Computed values

| compound | symmetry | theory | atomic volume [Å³ per atom] |
|---|---|---|---|
| YScO2(O2) | Cm | r2SCAN | 12 |
| Heusler Ru2CrGe | - | r2SCAN | 13 |
| Li3YIn4 | I-4m2 | r²SCAN+rVV10 | 22 |
| CaGa2GeN4 | I-42m | HSE06 | 12 |